With PBEsol, we obtain for Mg6Co5Zn (Imma) a total magnetic moment per atom of 0.37 μ_B/atom. Calculations on CoMg₂O₄ (P4₁22) with r2SCAN+U yield a formation energy of -2.02 eV per atom. With r2SCAN+U, we obtain for Cr₄Li₃O₈ (P1) a density ρ of 4.27 g/cm³ and an E_hull (compound itself excluded from the hull) of 44 meV per atom. Calculations on Fe₃Mg₂O₉Sb (P6₃/mcm) with r2SCAN+U, by a search for non-collinear orders yield a net magnetic moment (non-collinear calculation) of 0.00 μB per formula unit.